Computed values

crystal	symmetry	system	method	calculated band-gap energy [eV]
BaSrMg4Bi4	#164	periodic 1/1 multilayer	DFT (PBE)	0.4